Simulation summary

r²SCAN gives LaPdAg4 intermetallic (space group F-43m) an electric field gradient V_zz at La of 0.00 ×10²¹ V/m², an electric field gradient V_zz at Pd of 0.00 ×10²¹ V/m², an electric field gradient V_zz at Ag of -8.32 ×10²¹ V/m² and an EFG asymmetry parameter η at the Ag site of 0.00.

r²SCAN predicts that ZrSbH (space group P-6m2) has a theoretical bandgap energy of 0.00 eV.

r²SCAN predicts that the calcium palladium gallium silicide Ca2Pd3Ga4Si (space group P-4m2) has an average Ca Bader charge of 1.42 e, an average Pd Bader charge of -1.00 e, an average Ga Bader charge of 0.13 e and an average Si Bader charge of -0.36 e.

r²SCAN predicts that Sr2Ag3ZnSn4 (space group P-4m2) has a PDOS(E_F) of strontium 4d orbitals per eV per atom of Sr of 0.28, a PDOS(E_F) of silver 4d orbitals per eV per atom of Ag of 0.072, a PDOS(E_F) of zinc 3d orbitals per eV per atom of Zn of 0.011, a PDOS(E_F) of tin 5s orbitals per eV per atom of Sn of 0.053 and a PDOS(E_F) of tin 5p orbitals per eV per atom of Sn of 0.52.